r²SCAN run on CaGe2Pt2 (No. 12) finished: CIELAB lightness L* = 74, CIELAB a* = -3, CIELAB b* = 8, chroma C* = 9
r²SCAN run on BiCuIn (No. 216) finished: CIELAB lightness L* = 89, CIELAB a* = -1, CIELAB b* = 4, chroma C* = 4
r²SCAN run on As2Sc6Zn (No. 189) finished: CIELAB lightness L* = 72, CIELAB a* = 3, CIELAB b* = 12, chroma C* = 12
r²SCAN run on V6Mo (R-3) finished: CIELAB lightness L* = 80, CIELAB a* = -2, CIELAB b* = 3, chroma C* = 4
r²SCAN run on TaNb2 (Cmmm) finished: CIELAB lightness L* = 75, CIELAB a* = 3, CIELAB b* = -4, chroma C* = 5
r²SCAN run on SrAu5Si2 (Immm) finished: CIELAB lightness L* = 80, CIELAB a* = 0.00, CIELAB b* = 11, chroma C* = 11
r²SCAN run on In2PdPt2ZnZr3 (No. 38) finished: CIELAB lightness L* = 79, CIELAB a* = -1, CIELAB b* = 3, chroma C* = 3
r²SCAN run on PW3 (No. 121) finished: CIELAB lightness L* = 81, CIELAB a* = 3, CIELAB b* = 1, chroma C* = 3
r²SCAN run on Al3CuGe2Tb3 (No. 189) finished: CIELAB lightness L* = 77, CIELAB a* = 5, CIELAB b* = -3, chroma C* = 5
r²SCAN run on PtSr (No. 194) finished: CIELAB lightness L* = 60, CIELAB a* = 8, CIELAB b* = -9, chroma C* = 12
r²SCAN run on Y3Mg3PdAg2 (P-62m) finished: CIELAB lightness L* = 84, CIELAB a* = -3, CIELAB b* = 15, chroma C* = 15
r²SCAN run on C2NZr3 (No. 15) finished: CIELAB lightness L* = 60, CIELAB a* = -3, CIELAB b* = -8, chroma C* = 9
r²SCAN run on BiCa2MgN (No. 123) finished: CIELAB lightness L* = 64, CIELAB a* = -1, CIELAB b* = -5, chroma C* = 5
r²SCAN run on Hf5ScZr6 (No. 65) finished: CIELAB lightness L* = 78, CIELAB a* = 3, CIELAB b* = 5, chroma C* = 6
r²SCAN run on MgNi2Sn (P63/mmc) finished: CIELAB lightness L* = 78, CIELAB a* = -4, CIELAB b* = 14, chroma C* = 15
r2SCAN+rVV10 run on Bi4PdPt2 (No. 12) finished: CIELAB lightness L* = 85, CIELAB a* = 0.00, CIELAB b* = 7, chroma C* = 7
r²SCAN run on BiMgPd4 (No. 12) finished: CIELAB lightness L* = 81, CIELAB a* = 0.00, CIELAB b* = 6, chroma C* = 6
r²SCAN run on Al2CMo3 (No. 213) finished: CIELAB lightness L* = 77, CIELAB a* = 4, CIELAB b* = 4, chroma C* = 6
r²SCAN run on C2HfZr2 (No. 71) finished: CIELAB lightness L* = 71, CIELAB a* = 5, CIELAB b* = 7, chroma C* = 9
r²SCAN run on PtRhSr2Zn6 (No. 225) finished: CIELAB lightness L* = 65, CIELAB a* = 2, CIELAB b* = -7, chroma C* = 8
r²SCAN run on Ge3Rh4SbSr2 (No. 115) finished: CIELAB lightness L* = 77, CIELAB a* = 3, CIELAB b* = 9, chroma C* = 9
r²SCAN run on Ca3Pd4In4 (Immm) finished: CIELAB lightness L* = 82, CIELAB a* = -2, CIELAB b* = 14, chroma C* = 14
r²SCAN run on C3Sc2V (No. 55) finished: CIELAB lightness L* = 68, CIELAB a* = 1, CIELAB b* = 2, chroma C* = 3
r²SCAN run on Cu2SnY2 (No. 71) finished: CIELAB lightness L* = 76, CIELAB a* = 4, CIELAB b* = 9, chroma C* = 9